Calculated properties

formula & symmetry & case & lab value & method & remark & formation energy [eV/atom] \\
\hline
CsRbSnBr6 & F-43m & - & - & TPSS & doubtful: it includes the strain energy of another functional's geometry & -1.4 \\
CoMg$_3$ZnO$_5$ & Imm2 & - & - & DFT-PBE & - & -2.0 \\
ordered Ta$_{0.2}$Nb$_{0.8}$N & Amm2 & - & - & DFT-PBEsol & - & -1.4 \\
Ti6NbMoCo16 & I-42m & - & - & DFT-PBEsol & - & -0.3 \\
In$_2$AlGaO$_6$ & R3 & - & - & DFT (r2SCAN) & - & -2.2 \\
Cu$_3$VSe$_2$S$_2$ & Cmm2 & - & - & PET-OMat-S (machine-learned potential) & - & -0.6 \\
Ge2SnSi3N8 & Pm & - & - & SevenNet-l3i5+D3(BJ) (machine-learned potential) & - & -0.5 \\
TlBi & F-43m & - & - & SevenNet-l3i5 (machine-learned potential) & - & 0.2 \\
TiTaRu$_2$ & P4/mmm & - & - & DFT-PBEsol & - & -0.5 \\
Lu2AlGaO6 & Cm & - & - & DFT-PBE & doubtful: it includes the strain energy of another functional's geometry & -2.8 \\
Ga2Al2SbAs3 & Pm & - & - & PET-OMAD-S (machine-learned potential) & - & -0.3 \\
HfZrSi$_2$O$_8$ & I$\bar{4}$m2 & - & - & DFT-PBEsol & doubtful: it includes the strain energy of another functional's geometry & -3.3 \\
NbMoS$_4$ & Cm & two-dimensional crystal, 1-layer-thick film & - & DFT (r2SCAN) & doubtful: it includes the strain energy of another functional's geometry & -1.1 \\
RuCoPdNiSi$_8$ & Cm & - & - & DFT-PBE & - & -0.3 \\
WCrSi$_4$ & C2/m & - & - & DFT-PBE & doubtful: it includes the strain energy of another functional's geometry & -0.3 \\
Ge$_{18}$SnC$_5$ & P31m & - & - & SevenNet-l3i5 (machine-learned potential) & doubtful: it relaxed to a cell whose proportions differ from the given one's by over 8% & 0.4 \\
PtNiAl$_3$ & P3m1 & - & - & DFT-PBE & - & -0.8 \\
ordered W$_{0.5}$Mo$_{0.5}$Si$_2$ & Cmmm & - & - & PET-OMAD-S (machine-learned potential) & - & -0.5 \\
ferroselite (FeSe$_2$) & - & - & formation enthalpy = -108.7 kJ/mol (298 K) & PET-OMat-S (machine-learned potential) & - & -0.4 \\
LaBi$_2$Pb & P4/mmm & - & - & r2SCAN+SOC & doubtful: it includes the strain energy of another functional's geometry & -0.6 \\
Y$_2$Sc$_4$AlGaN$_8$ & P1 & - & - & WC & doubtful: it includes the strain energy of another functional's geometry & -1.6 \\
LiAgBiNbO6 & R3 & - & - & DFT-PBEsol & - & -1.6 \\
Au5Bi & R32 & - & - & DFT-PBEsol & doubtful: it includes the strain energy of another functional's geometry & 0.1 \\
W2Si3C5 & P3m1 & - & - & PET-MAD-S 1.6 (machine-learned potential) & - & 0.1 \\
ordered Sc$_{0.6}$In$_{0.4}$N & C2/m & - & - & DFT-PBEsol & - & -1.2 \\
MoSTe & P3m1 & - & - & PET-OMAD-S (machine-learned potential) & doubtful: it includes the strain energy of another functional's geometry & -0.6 \\
BaSrZrTiO6 & F-43m & - & - & DFT-PBE & - & -3.2 \\
Zr$_2$Hf$_2$CN$_3$ & I4/mmm & - & - & WC & doubtful: it includes the strain energy of another functional's geometry & -1.9 \\
gamma-P$_3$N$_5$ & - & - & P3N5 (phase not stated): formation enthalpy = -71.4 kcal/mol (298 K) & PET-OMat-S (machine-learned potential) & - & -0.3 \\
W$_2$MoSiGe$_5$ & C2 & - & - & r2SCAN+D3(BJ)-ATM & - & 0.0 \\
TiTaAl4 & Amm2 & - & - & DFT-PBE & - & -0.3 \\
Zn$_2$SnGeO$_6$ & R3 & - & - & DFT-PBE & - & -1.5 \\